First-principles data

When Mg₂Pd₂Zn₁₅ (space group R-3m, rhombohedral) is calculated with r²SCAN, the CIELAB lightness is 89, the a* is 0.00, the CIELAB b* is 1 and the C* (CIELAB color) is 1.